According to LAK ΔSCF on r2SCAN geometries, a Zn atom (with a share of the trapped electrons; neighbours O at 2.02, 2.03 and 2.16 Å; nearest metal Zn at 2.34 Å; 2.7 Å from the defect) at interstitial H (charge -1; as a hydroxyl; nearest metals Zn at 2.4 Å, Zn at 2.4 Å, Zn at 2.4 Å, Zn at 2.7 Å and Ga at 2.9 Å) in Ga-Zn-O in the amorphous phase (Ga:Zn at. ratio 1:2) (remark: not checked against measurements; a learned potential made the glass; it may ionize in a larger cell; metals trap two of the electrons, and in HSE06 such forms are almost never as stable as charge +1; includes a lasting rearrangement of the glass; without the cell's charged background, about 0.2 eV higher per unit of positive charge) has a zinc 2p core-level binding energy minus its mean value in the film without defects of -0.30 eV.
At the r2SCAN ΔSCF level, a Zn atom (neighbours O at 1.93, 2.01 and 2.02 Å; H at 1.65 Å; nearest metal Zn at 2.98 Å; 1.65 Å from the defect) at an O vacancy with one H 4.0 Å away (charge +1; as H on metal; the missing O was bonded to 1 In and 2 Zn; the metals nearest to the vacant site are Zn at 1.8 Å, In at 2.2 Å, Zn at 2.3 Å, In at 2.8 Å and Ga at 3.1 Å) in amorphous InGaZnO4 (cooled at 270 K/ps) (remark: not checked against measurements; a learned potential made the glass; includes a lasting rearrangement of the glass; without the cell's charged background, about 0.2 eV higher per unit of positive charge) shows a zinc 2p core-level binding energy minus its mean value in the film without defects of 0.28 eV.
At the r2SCAN ΔSCF level, a vacancy of S next to a vacancy of S in zinc-blende ZnS in F-43m (charge -2, atom: Zn with 2 S at 2.41 to 2.52 Å and 2 Zn at 2.56 to 2.58 Å, 2.2 Å from the defect) (remark: such values missed their lab check, which had only other elements) shows a Zn 2p core-electron binding energy shift (ΔCEBE) relative to the pristine lattice of -1.06 eV, an initial-state term of ΔE$_B$(Zn 2p) (defective minus perfect crystal) of -0.70 eV and a core-hole screening component of the zinc 2p XPS chemical shift vs. the defect-free crystal of -0.36 eV.
At the PBEsol ΔSCF on HSE06 geometries level, a Zn atom (bonded to 4 O at 1.93 to 2.02 Å; 3.1 Å from the defect's centre; 0.5 Å into the amorphous In3GaZn2O8 from the interface) at an O vacancy with added NH (charge +6; 0.6 Å into the amorphous In3GaZn2O8 from the interface) in a stack of a-Al$_2$O$_3$-coated a-In$_3$GaZn$_2$O$_8$ (remark: atoms' shifts narrowly missed their lab check; one small model of the interface; includes a wider rearrangement of the stack; an unsure alignment; atoms move off their sites; the passivant doesn't stay bonded at the defect) shows a Zn 2p binding energy shift relative to the average inside the defect-free amorphous In$_3$GaZn$_2$O$_8$ of 1.71 eV, an initial-state component of the Zn 2p binding-energy shift, referenced to the average peak position inside the pristine a-In$_3$GaZn$_2$O$_8$ of 1.56 eV and a core-hole relaxation contribution to the Zn 2p chemical shift vs. the defect-free a-In$_3$GaZn$_2$O$_8$ interior average of 0.15 eV.
According to r2SCAN ΔSCF, the nearest metal to an H on metal at an O vacancy holding two H (charge +2) in In-Zn-O in the amorphous phase (In:Zn at. ratio 1:5) (remark: not checked against measurements; a learned potential made the glass; without the cell's charged background, about 0.2 eV higher per unit of positive charge; some sites include a lasting rearrangement of the glass) has a mean shift in Zn 2p core-electron binding energy (ΔCEBE) across 5 sites where the atom is zinc, measured from that element's average in the defect-free film of 0.25 eV, a lowest Zn 2p binding energy shift among 5 Zn sites with respect to the Zn average in the defect-free film of 0.12 eV and a highest Zn 2p core-level shift among 5 Zn sites, relative to the mean Zn 2p binding energy of the defect-free film of 0.36 eV.
According to HSE06 ΔSCF on r2SCAN geometries, a Zn atom (with a share of the trapped electrons; neighbours O at 1.98, 2.02 and 2.06 Å; nearest metal In at 2.71 Å; 1.79 Å from the defect) at an O vacancy with one H 3.9 Å away (charge -1; as H on metal; the missing O was bonded to 1 In and 3 Zn; the metals nearest to the vacant site are In at 1.7 Å, Zn at 1.8 Å, In at 2.4 Å, In at 2.5 Å and Zn at 3.2 Å) in amorphous In-Zn oxide (In:Zn = 1:2) (remark: not checked against measurements; a learned potential made the glass; it may ionize in a larger cell; metals trap two of the electrons, and in HSE06 such forms are almost never as stable as charge +1; includes a lasting rearrangement of the glass; without the cell's charged background, about 0.2 eV higher per unit of positive charge) has a zinc 2p core-level binding energy minus its mean value in the film without defects of 0.13 eV.
According to LAK ΔSCF on r2SCAN geometries, a Zn atom (neighbours O at 1.87, 1.94, 1.97 and 2.03 Å; nearest metal Zn at 2.77 Å; 3.44 Å from the defect) at an O vacancy (charge +2; the missing O was bonded to 1 In and 3 Zn; nearest metals Zn at 1.9 Å, Zn at 2.1 Å, In at 2.5 Å, Zn at 2.6 Å and Zn at 3.1 Å) in amorphous In-Ga-Zn oxide (In:Ga:Zn = 2:1:3) (remark: not checked against measurements; a learned potential made the glass; without the cell's charged background, about 0.2 eV higher per unit of positive charge) has a zinc 2p core-level binding energy minus its mean value in the film without defects of -0.43 eV.
According to HSE06 ΔSCF on r2SCAN geometries, a Zn atom (neighbours O at 2.04, 2.04, 2.04 and 2.39 Å; H at 1.64 Å; nearest metal Ga at 2.92 Å; 1.64 Å from the defect) at an O vacancy holding one H (charge -1; as H on metal; the missing O was bonded to 1 In, 1 Ga and 1 Zn; nearest metals Ga at 1.6 Å, Zn at 1.7 Å, In at 2.5 Å, Zn at 3.2 Å and Ga at 3.2 Å) in amorphous In-Ga-Zn oxide (In:Ga:Zn = 1:2:1) (remark: not checked against measurements; a learned potential made the glass; metals trap two of the electrons, and in HSE06 such forms are almost never as stable as charge +1; without the cell's charged background, about 0.2 eV higher per unit of positive charge) has a zinc 2p core-level binding energy minus its mean value in the film without defects of 0.09 eV.